DFT results

N vacancy with added 2 H near the interface of pseudomorphic Al0.25Ga0.75N on GaN(0001), 1.0 Å into the Al0.25Ga0.75N from interface 1, the Ga face, (0001), of GaN against Al0.25Ga0.75N | HSE06 (remark: one site in one model; shallow levels aren't counted) | most stable defect charge state with the Fermi energy at the valence-band maximum of GaN 3 e | most stable defect charge when the Fermi energy is at the bottom of the GaN conduction band 1 e
oxidative addition MoBr4(g) + CH4(g) → MoH(CH3)Br4(g) | PW6B95-D3(BJ)//ωB97X-D3(BJ) (remark: the same calculation in ωB97M-V missed its lab check on activation energies) | 298 K activation enthalpy for the singlet channel measured from the separated-reactant asymptote 208.3 kJ mol⁻¹
OH-terminated α-cristobalite SiO2(101) with 4.9 single Si-OH groups per nm², band of the Si-O stretch of OH bonded to Si (mixed with the motion of the slab's own bonds; the higher in wavenumber of 2 such; 2 modes per cell) at the reacting site before the step O-HfCl3* + glycol → O-HfCl2(OCH2CH2OH)* + HCl (earlier: HfCl4 binds at O-H and loses Cl as HCl), in-plane cell area of 1.6 nm² | rev-vdW-DF2 | average length of the stretching bonds 1.629 Å
bare α-Al2O3(0001), band of the antisymmetric deformation of CH3 bonded to N (mixed with the umbrella of CH3 bonded to N; 8 modes per cell) at the reacting site after the step SiMe2(NMe2)2 → SiMe2(NMe2)* + NMe2*, 1.4 nm² cell | r2SCAN+rVV10 (remark: such values missed their lab check in r2SCAN+rVV10; other bonds also changed, which the equation doesn't show; the product may have lower forms) | ω_harm (lowest mode of the band) 1449 cm^-1 | harmonic wave number of the uppermost mode in the band 1505 cm^-1 | harmonic vibrational wavenumber for light polarised along the surface normal 1494 cm^-1 | IR frequency in the harmonic approximation, with the E-field along the surface 1487 cm^-1